{"formula": "pristine monoclinic HfO₂(001)", "case": "surface Hf atom (bonded to 6 O, and to N of the adsorbate; 0.6 Å below the adsorbate-free surface's top heavy atom) beside intact adsorbed HfCp(NMe2)3, coverage 0.95 per nm²", "xc": "PBEsol ΔSCF on r2SCAN+rVV10 geometries", "remark": "its lab check passed, but had no case like this; the surface is metastable, as it has a lower form; partly dissociated, with a bond stretched by over 18%; a bond of the surface opens; less sure for a transition metal in a compound", "Hf 4f7/2 core-level shift with respect to the substrate line [eV]": -0.19}